DFT results

Sc₄V₂₃FeGe₂₄ (C2, #5) was studied in r2SCAN, where its modulus of elasticity in shear equals 103 GPa and its Young's modulus (Y) equals 249 GPa.

Within r2SCAN+U+rVV10, Na₃Fe₅O₉ (C2/c, #15) is found to have a modulus of elasticity in shear of 38 GPa and a Young's modulus (Y) of 100 GPa.

CoAl₅ (I4/mcm, #140) was studied in r2SCAN, where its modulus of elasticity in shear equals 57 GPa and its Young's modulus (Y) equals 145 GPa.

FePt₅ (Cmmm, #65) was studied in r2SCAN, where its modulus of elasticity in shear equals 90 GPa and its Young's modulus (Y) equals 242 GPa.

CaGa₂O₄ (Pna2₁, #33) was studied in r2SCAN, where its modulus of elasticity in shear equals 41 GPa and its Young's modulus (Y) equals 107 GPa.

AgAuS (P2₁/m, #11) was studied in r2SCAN, where its modulus of elasticity in shear equals 11 GPa and its Young's modulus (Y) equals 30 GPa.

La₄Ru (Pnma, #62) was studied in r2SCAN+rVV10, where its modulus of elasticity in shear equals 15 GPa and its Young's modulus (Y) equals 38 GPa.

B82-Zr₂Al (P6₃/mmc, #194) was studied in PBEsol, where its modulus of elasticity in shear equals 57 GPa and its Young's modulus (Y) equals 146 GPa.

Within r2SCAN+rVV10, Ni₅Ir (C2/m, #12) is found to have a modulus of elasticity in shear of 110 GPa and a Young's modulus (Y) of 288 GPa.

Ca₃PdBi₂ (Pnma, #62) was studied in r2SCAN, where its modulus of elasticity in shear equals 24 GPa and its Young's modulus (Y) equals 60 GPa.

Within r2SCAN, Ba₂NF (R-3m, #166) is found to have a modulus of elasticity in shear of 25 GPa and a Young's modulus (Y) of 65 GPa.

HfTeSe₄ (P2/m, #10) was studied in r2SCAN+rVV10, where its modulus of elasticity in shear equals 21 GPa and its Young's modulus (Y) equals 51 GPa.

Within r2SCAN, Hf₂Ta₂Rh (I4/mmm, #139) is found to have a modulus of elasticity in shear of 64 GPa and a Young's modulus (Y) of 171 GPa.

Within r2SCAN+rVV10, ordered ZnTe₀.₂₅Se₀.₇₅ (I-42m, #121) is found to have a modulus of elasticity in shear of 28 GPa and a Young's modulus (Y) of 74 GPa.

RbSH (P2₁/m, #11) was studied in r2SCAN+rVV10, where its modulus of elasticity in shear equals 6 GPa and its Young's modulus (Y) equals 16 GPa.

Within r2SCAN+rVV10, Mg₂O(OH)₂ (P-3m1, #164) is found to have a modulus of elasticity in shear of 45 GPa and a Young's modulus (Y) of 112 GPa.

PbAu₂F₈ (I422, #97) was studied in r2SCAN, where its modulus of elasticity in shear equals 11 GPa and its Young's modulus (Y) equals 30 GPa.

NiPdSi2 (Pmc21) was studied in r2SCAN, where its modulus of elasticity in shear equals 77 GPa and its Young's modulus (Y) equals 202 GPa.

DyCuGe (P63mc) was studied in r2SCAN, where its modulus of elasticity in shear equals 56 GPa and its Young's modulus (Y) equals 140 GPa.

Within r2SCAN+rVV10, Ti₃Zn₃N (Fd-3m, #227) is found to have a modulus of elasticity in shear of 103 GPa and a Young's modulus (Y) of 254 GPa.

Nd₂IrCu (P2₁/m, #11) was studied in r2SCAN, where its modulus of elasticity in shear equals 24 GPa and its Young's modulus (Y) equals 67 GPa.

Within r2SCAN, LaPt6B2 (R-3m) is found to have a modulus of elasticity in shear of 53 GPa and a Young's modulus (Y) of 145 GPa.

Within r2SCAN, rock-salt KCl (Fm-3m, #225) is found to have a modulus of elasticity in shear of 10 GPa and a Young's modulus (Y) of 26 GPa. Experiment gives it a shear modulus of 10 GPa and a Young's modulus of 25 GPa (cubic, 293 K, polycrystalline average calculated from single-crystal elastic data).

CuCd₁₆Sn₁₅As₂₄P₈ (P1, #1) was studied in r2SCAN+rVV10, where its modulus of elasticity in shear equals 20 GPa and its Young's modulus (Y) equals 55 GPa.